Task: estimate the r2SCAN on r2SCAN+rVV10 geometries result for reacted ZrCl4 (split into Cl3Zr (on O) and Cl (on Si)) on dried amorphous SiO2, with strained, exposed Si and 1.4 free OH per nm² (coverage 0.69 per nm²) (remark: one small patch, and a learned potential made the glass; the surface is metastable, as it has a lower form; other products may be lower).
Answer: vacuum level (VL) shift due to the adsorbate, referenced to the adsorbate-free surface 0.02 eV

Q: What does r2SCAN on r2SCAN+rVV10 geometries give for the adsorbed product of the step N-MoF5* + N2H4 → N-MoF4(NHNH2)* + HF (earlier: MoF6 binds at N-H and loses F as HF) on β-Si3N4(0001) surface with 6.0 NH2 and 6.0 NH groups per nm² (coverage 0.67 per nm²) (remark: the product may have lower forms)?
A: The vacuum level (VL) shift due to the adsorbate, referenced to the adsorbate-free surface is 1.25 eV.

Q: What does r2SCAN on r2SCAN+rVV10 geometries give for reacted AlEt3 (split into C4H10AlCl (with Cl from the slab, with no bond to the surface) and C2H5 (on Si)) on Si(100)-(2×1) with two Cl atoms per dimer, one at each end (coverage 0.85 per nm²) (remark: other products may be lower)?
A: The vacuum level (VL) shift due to the adsorbate, referenced to the adsorbate-free surface is 0.01 eV.

Task: estimate the r2SCAN on r2SCAN+rVV10 geometries result for reacted WF6 (split into F4W (on Al and O) and 2 × F (on Al)) on clean (0001) face of Al2O3 in the alpha phase (coverage 0.73 per nm²) (remark: other products may be lower).
Answer: vacuum level (VL) shift due to the adsorbate, referenced to the adsorbate-free surface 1.31 eV

Q: What does r2SCAN on r2SCAN+rVV10 geometries give for the adsorbed product of the step O-H* + Mo(NtBu)2(NMe2)2 → O-Mo(NtBu)2(NMe2)* + HNMe2 on hydroxylated (-111) surface of monoclinic HfO2 with 2.3 terminal and 2.3 bridging OH groups per nm² (coverage 0.76 per nm²) (remark: the product may have lower forms)?
A: The vacuum level (VL) shift due to the adsorbate, referenced to the adsorbate-free surface is -0.82 eV.